Calculated properties

La-Pd-Ag compound La₄PdAg₃ (Pmm2), -0.75% biaxial strain in the (001) plane by TASK → near-Fermi-level density of states (DOS, window half-width ≈ 0.2 eV) 0.738 states/eV per atom
niobium molybdenum carbide (Nb₃MoC₄) (I4/mmm), on the lattice of Zr3MoC4 by r²SCAN+SOC → near-Fermi-level density of states (DOS, window half-width ≈ 0.2 eV) 0.490 states/eV per atom
Ag-Pt compound AgPt₇ (R3̄m), on the lattice of AgCu7 by r²SCAN → near-Fermi-level density of states (DOS, window half-width ≈ 0.2 eV) 1.104 states/eV per atom
ZrNb2Mn (P4/mmm), +1.5% uniaxial strain along [110] by WC → near-Fermi-level density of states (DOS, window half-width ≈ 0.2 eV) 0.979 states/eV per atom, average band velocity magnitude at E_F 3.471 10⁵ m/s